Computed values

BiSiTe3 (#148) by r2SCAN+D3(BJ) => formation energy -0.22 eV atom⁻¹
B4NiTa (#65) by WC (remark: doubtful: it includes the strain energy of another functional's geometry) => formation energy -0.30 eV atom⁻¹
Au2BaCaP2 (#164) by PBEsol => formation energy -0.94 eV atom⁻¹
Na2TeI6 (P-31m) by LDA => formation energy -0.98 eV atom⁻¹